First-principles data

We ran r²SCAN+rVV10//rev-vdW-DF2 on the reaction MoHCp(CO)3* → MoH(cyclo[CCHCHCHCH])(CO)3* + H* on Mo(110) (remark: the same calculation in rev-vdW-DF2 missed its lab check; a much lower path may exist; it probably has a faster way to split) and found that its activation barrier from the adsorbed reactant is 1.82 eV and its energy of the transition state relative to the gas-phase reactant is -4.16 eV.
When the splitting of SiCl2SiCl3* into SiCl3* and SiCl2* on the TaSi2(10-12) surface with silicon as the outermost layer is calculated with RPBE//rev-vdW-DF2, the activation barrier from the adsorbed reactant is 0.82 eV.
We ran optB88-vdW//rev-vdW-DF2 on SiH3(a) → SiH2(a) + H(a) on NiSi(111)-Ni/Si (remark: the same calculation in rev-vdW-DF2 missed its lab check) and found that its activation barrier from the adsorbed reactant is 0.54 eV.
We ran RPBE//rev-vdW-DF2 on SiCl3OH* dissociation to SiCl3* + OH* over the Ru/Si-terminated CsCl-type RuSi(110) slab (remark: DFT didn't follow the whole path; the reactant is unbound in this method, so this means little) and found that its activation barrier from the adsorbed reactant is 0.97 eV.
When the elementary step SiHN(C(CH3)(NCH(CH3)2))(CH(CH3)2)* → SiN(C(CH3)(NCH(CH3)2))(CH(CH3)2)* + H* over Cu(111) is calculated with optB88-vdW//rev-vdW-DF2 (remark: the same calculation in rev-vdW-DF2 missed its lab check), the activation barrier from the adsorbed reactant is 0.35 eV.
When CHOH* → HCO* + H* on Ru(10-15) is calculated with rev-vdW-DF2 (remark: this method missed its lab check), the activation barrier from the adsorbed reactant is 0.62 eV.
When the dissociation of adsorbed CH3C(O)CHC(CH2)O to adsorbed CH3CCHC(CH2)O and O on Sc/Si-terminated ScSi(010) (unit cell with c < a < b) is calculated with rev-vdW-DF2 (remark: this method missed its lab check; the program warned about an electronic state; the surface itself rearranges), the activation barrier from the adsorbed reactant is 1.30 eV.
We ran rev-vdW-DF2 on the reaction C2H6* → 2 CH3* on Si-terminated tetragonal MoSi2(112) (remark: this method missed its lab check) and found that its activation barrier from the adsorbed reactant is 2.14 eV and its energy of the transition state relative to the gas-phase reactant is 1.90 eV.
When AlH2I_ads → AlH2_ads + I_ads on aluminum-terminated theta-phase CuAl2(001) is calculated with optB88-vdW//rev-vdW-DF2 (remark: the same calculation in rev-vdW-DF2 missed its lab check), the activation barrier from the adsorbed reactant is 0.01 eV and the energy of the transition state relative to the gas-phase reactant is -1.88 eV.
When the reaction AlH(CH3)2Br* → AlH(CH3)Br* + CH3* on Al-terminated γ-TiAl(110) is calculated with RPBE//rev-vdW-DF2 (remark: a bond is so stretched that an adsorbate may be little more than its pieces; further bonds break past the saddle), the activation barrier from the adsorbed reactant is 0.30 eV.
We ran RPBE//rev-vdW-DF2 on CCHCHCHCCHC* dissociation into CCHCHCHC* and CHC* on Ir(111) and found that its activation barrier from the adsorbed reactant is 1.52 eV.
We ran RPBE//rev-vdW-DF2 on the reaction OSiO* → SiO* + O* on Si-terminated PtSi(011) (axes b < a < c) and found that its activation barrier from the adsorbed reactant is 1.70 eV.
When decomposition of adsorbed CH2C to adsorbed CH2 and adsorbed atomic carbon on Al/Ni-terminated NiAl(110) is calculated with rev-vdW-DF2 (remark: this method missed its lab check), the activation barrier from the adsorbed reactant is 1.67 eV.
We ran rev-vdW-DF2 on the formation of SiHF2* and an adsorbed fluorine atom from SiHF3* on silicon-terminated C49-type TiSi2(021) (Miller indices for a < c < b) (remark: this method missed its lab check) and found that its activation barrier from the adsorbed reactant is 0.55 eV and its energy of the transition state relative to the gas-phase reactant is 0.34 eV.
When the reaction Al(CH3)3Br* → Al(CH3)3* + Br* on Al/Sc-terminated Al3Sc(111) is calculated with optB88-vdW//rev-vdW-DF2 (remark: the same calculation in rev-vdW-DF2 missed its lab check; an adsorbate has partly split), the activation barrier from the adsorbed reactant is 0.06 eV.
We ran rev-vdW-DF2 on the reaction IrCp(CO)2* → Ir(cyclo[CCHCHCHCH])(CO)2* + H* on Al/Ir-terminated IrAl(110) (remark: this method missed its lab check) and found that its activation barrier from the adsorbed reactant is 0.68 eV and its energy of the transition state relative to the gas-phase reactant is -2.19 eV.